Simulation summary

Formula & Space group & Method & Volume [Å³/atom] \\
\hline
Hg$_2$Mg$_4$SeTe$_5$ & P3m1, trigonal & GGA-PBEsol & 32.7 \\